First-principles data

BaMo3As3 in P63/m was studied in r2SCAN meta-GGA, where its electrons per atom (filled shells, Ba 5p) equals 6.0, its band centre from the Fermi level (filled shells, Ba 5p) equals -13.32 eV, its electrons per atom (filled shells, Mo 4d) equals 5.2, its band centre from the Fermi level (filled shells, Mo 4d) equals -2.24 eV, its electrons per atom (filled shells, As 4s) equals 1.7 and its band centre from the Fermi level (filled shells, As 4s) equals -10.49 eV.